DFT results

Within r2SCAN+rVV10, the etch step CF4(g) → CF2 (on 1 N) + 2 F (each on 1 Si), with the surface's Si-N formed (CF4 breaking its C-F bond) on clean (0001) facet of β-Si3N4 (1.50 nm² supercell) (remark: the surface is metastable, as it has a lower form) is found to have an interatomic F-C distance in the activated complex (bond cleaved by the reaction) of 2.22 Å and a ν_imag of the transition state (lower bound) of 83 cm-1.